Computed values

AFQMC on cohesion (against r2SCAN) predicts that RaSiN2 (Cmce, no. 64) has a ΔE_coh (AFQMC − DFT) of 0.06 eV atom⁻¹.
AFQMC on cohesion (against r2SCAN) gives SnMgAg2Se4 (P-42m, no. 111) a ΔE_coh (AFQMC − DFT) of 0.04 eV atom⁻¹.
AFQMC on cohesion (against r2SCAN) gives GePN3 (P21, no. 4) a ΔE_coh (AFQMC − DFT) of 0.07 eV atom⁻¹.
AFQMC on cohesion (against r2SCAN) gives HgCuAgSiS4 (I-4, no. 82) a ΔE_coh (AFQMC − DFT) of 0.03 eV atom⁻¹.
AFQMC on cohesion (against r2SCAN) predicts that Zn2MgP2 (P-3m1, no. 164) has a ΔE_coh (AFQMC − DFT) of -0.10 eV atom⁻¹.
AFQMC on cohesion (against r2SCAN+rVV10) predicts that Rb2TeS4 (C2) has a ΔE_coh (AFQMC − DFT) of -0.08 eV atom⁻¹.
AFQMC on cohesion (against r2SCAN) predicts that Ca3GeN3 (R-3) has a ΔE_coh (AFQMC − DFT) of -0.13 eV atom⁻¹.